[PW91] Zn2Cd2S3Se in Cm, no. 8: mean electron mass = 0.13 electron masses
[r2SCAN+rVV10] SnPbGe2Se4 in Pm, no. 6, V_{Pb}^{0} defect, 32 atoms/cell: theoretical widest gap near the Fermi level = 0.270 eV, theoretical gap between filled and empty levels = 0.000 eV